Simulation summary

hexagonal lanthanum(III) oxide, (Ge_La + Ge_La) complex, charge +1, spin 1/2, about C1 symmetry, nucleus: La with 7 O at 2.34 to 2.76 Å, 3.44 Å from the atom with the most spin, mean of 2 alike
functional: DD-PBE0 on HSE06 geometries
remark: this charge is never the stable one; the isotropic part lacks core polarization
isotropic ¹³⁹La hyperfine coupling a: 17.3 MHz
axial ¹³⁹La hyperfine coupling b (A∥ = a + 2b): 1.99 MHz